First-principles data

## V4C3Si (P6_3/mmc), Ta_V (6-fold site), Ta doping level: 4.17%
PBEsol results
density of states within about 0.4 eV of the Fermi level: 0.612 states/eV per atom

## Ba4PBiO (I4mm), (1 0 0) slab, 10.2 Å thick film
PBEsol results
surface energy: 0.46 J/m2